Simulation summary

According to r²SCAN, Ti₃Fe₄P₄ (space group #71) has an electron occupation of the 3d subshell per titanium atom of 3.0, a titanium 3d band centre (filled states only, Fermi level at zero) of -2.52 eV, an electron occupation of the 3d subshell per iron atom of 7.0, an iron 3d band centre (filled states only, Fermi level at zero) of -2.28 eV, an electron occupation of the 3p subshell per phosphorus atom of 3.7 and a phosphorus 3p band centre (filled states only, Fermi level at zero) of -5.27 eV.
At the r2SCAN+U level, Sr₃LaMn₂Ti₂O₁₂ (space group #1) shows an electron occupation of the 5d subshell per lanthanum atom of 1.1, a mean energy of the filled lanthanum 5d states measured from the valence band edge of -3.55 eV, an electron occupation of the 4f subshell per lanthanum atom of 0.2, a mean energy of the filled lanthanum 4f states measured from the valence band edge of -2.56 eV, an electron occupation of the 3d subshell per manganese atom of 4.8 and a mean energy of the filled manganese 3d states measured from the valence band edge of -4.27 eV.
According to r²SCAN, LaRh2GaSi (space group P4/nmm) has an electron occupation of the 4s subshell per gallium atom of 1.1, a gallium 4s band centre (filled states only, Fermi level at zero) of -6.74 eV, an electron occupation of the 4p subshell per gallium atom of 2.0, a gallium 4p band centre (filled states only, Fermi level at zero) of -3.34 eV, an electron occupation of the 3p subshell per silicon atom of 2.7 and a silicon 3p band centre (filled states only, Fermi level at zero) of -3.72 eV.
At the r2SCAN+rVV10 level, CaRuF₆ (space group #12) shows an electron occupation of the 4d subshell per ruthenium atom of 5.6, a mean energy of the filled ruthenium 4d states measured from the valence band edge of -3.98 eV, an electron occupation of the 2p subshell per fluorine atom of 5.6 and a mean energy of the filled fluorine 2p states measured from the valence band edge of -4.77 eV.